Simulation summary

Formula, Space group, Case, lab value, Functional, Remark, Result
Pr2O2Se, P-3m1, hole carriers, -, DFT-HSE06, -, thermopower S with 1e+18 carriers/cm³ at 300 K 576 uV/K; thermopower S with 1e+19 carriers/cm³ at 300 K 378 uV/K; thermopower S with 1e+20 carriers/cm³ at 300 K 190 uV/K; thermopower S with 1e+21 carriers/cm³ at 300 K 50 uV/K
Ca2PF, Pmmn, -, -, DFT-r2SCAN, -, c_v at 298 K 0.699 J/(g K)
Pt4TiHf2Sb4, I-42m, -, -, r2SCAN with spin–orbit coupling, "The undoped crystal's own electrons and holes change the coefficient by 10 μV/K or more up to 10¹⁸ per cm³ at 900 K, and the second set's often at heavier doping and lower temperature too. Those values hang on the gap, and on giving electrons and holes the same relaxation time. HSE06 gives these bands a gap of 1.19 eV", intrinsic electron or hole concentration at 600 K 1e+16 cm^-3; intrinsic electron or hole concentration at 900 K 5.9e+17 cm^-3
CsPSeS2, Immm, 300 K, -, r2SCAN+rVV10, -, 50% thermal conductivity accumulation frequency at 100 nm grain size 33 cm-1; 90% thermal conductivity accumulation frequency at 100 nm grain size 202 cm-1
CsTe2O6, R-3m, -, -, DFT-r2SCAN, -, largest phonon frequency in the Brillouin zone 751 cm-1; maximum ω_LO(Γ) 736 cm-1; average phonon wavenumber 325 cm-1; Debye temperature from the first moment of the phonon density of states 623 K; width of the widest forbidden frequency range between phonon bands 9 cm-1; phonon zero-point energy E_ZP 60.4 meV/atom
ordered Hf0.5Ti0.5O2, I-4m2, -, "Hf0.5Ti0.5O2 (orthorhombic, Pbcn): refractive index = 2.08 (film, at 550 nm, as deposited, XPS Hf:Ti 0.48:0.52), refractive index = 2.2 (film, at 550 nm, annealed, XPS Hf:Ti 0.38:0.62)", DFT-r2SCAN, -, ordinary refractive index 2.263; refractive index n_c (E ∥ c) 2.141
HgMg2Te3, Cc, -, -, r2SCAN and r2SCAN+rVV10, signs depend on the cell's orientation, ionic contribution to the Pockels coefficient r33 3.79 pm/V; ionic contribution to the Pockels coefficient r21 2.29 pm/V; ionic contribution to the Pockels coefficient r62 1.72 pm/V; ionic contribution to the Pockels coefficient r11 -1.46 pm/V; ionic contribution to the Pockels coefficient r23 -1.63 pm/V; ionic contribution to the Pockels coefficient r51 -1.55 pm/V
Cd3Te2Se, Cc, -, -, r2SCAN+rVV10, -, calculated electronic band gap 1.1 eV
U3NiO10, P-1, -, -, r2SCAN+U, -, r.m.s. amplitude of vibration of nickel parallel to the a axis at 298 K 0.074 angstrom; root-mean-square displacement of nickel atoms along b at 298 K 0.076 angstrom; Ni c-axis RMS displacement at 298 K 0.064 angstrom; r.m.s. amplitude of vibration of uranium parallel to the a axis at 298 K 0.064 angstrom; root-mean-square displacement of uranium atoms along b at 298 K 0.060 angstrom; U c-axis RMS displacement at 298 K 0.062 angstrom
NiTa2S5, Cmcm, -, -, HSE06 with spin–orbit coupling, -, thermoelectric power of the undoped crystal parallel to the c axis at 300 K 828 uV/K; thermoelectric power of the undoped crystal parallel to the c axis at 600 K 504 uV/K; thermoelectric power of the undoped crystal parallel to the c axis at 900 K 377 uV/K
SrTiSi2O7, Cmcm, at 300 K, -, DFT-r2SCAN, -, 50% thermal conductivity accumulation frequency at 100 nm grain size 117 cm-1; 90% thermal conductivity accumulation frequency at 100 nm grain size 441 cm-1
CuAu-ordered CuInTe2, P-4m2, -, "CuInTe2 (chalcopyrite, I-42d): bulk modulus = 45.4 GPa", r2SCAN+rVV10, -, pressure coefficient of the highest-frequency mode 4.7 cm-1/GPa; Grueneisen coefficient of the highest-lying vibrational mode 1.36; minimum of −∂ln ω_i/∂ln V over modes with ω_i ≥ 50 cm-1 1.36; B 52 GPa
CdBeS2, Pmc21, -, -, DFT-r2SCAN, signs depend on the cell's orientation, second harmonic generation (SHG) coefficient d33 12.2 pm/V; second harmonic generation (SHG) coefficient d32 -6.77 pm/V; second harmonic generation (SHG) coefficient d31 -1.39 pm/V
AlGaBa3Ge2, Imm2, -, -, DFT-r2SCAN, -, plasma frequency 2.1 eV; ⟨v_F²⟩^(1/2) 0.39 ×10⁶ m/s; Fermi-level density of states g(E_F) summed over spin 0.36 per eV per atom; λ 0.35; electron-phonon coupling parameter for transport 0.38; median phonon energy weighted by α_tr²F(ω)/ω 11 meV
HfIn3Y3Se8, R-3m, electrons as charge carriers, -, HSE06 with spin–orbit coupling, -, thermopower S with 1e+18 carriers/cm³ at 900 K -16 uV/K; thermopower S with 1e+19 carriers/cm³ at 900 K -380 uV/K; thermopower S with 1e+20 carriers/cm³ at 900 K -216 uV/K; thermopower S with 1e+21 carriers/cm³ at 900 K -79 uV/K
V3ZnO8, Iba2, -, -, r2SCAN+U and HSE06, -, single-crystal elastic constant C11 206 GPa; single-crystal elastic constant C12 103 GPa; single-crystal elastic constant C13 84.1 GPa; single-crystal elastic constant C22 194 GPa; single-crystal elastic constant C23 89.0 GPa; single-crystal elastic constant C33 158 GPa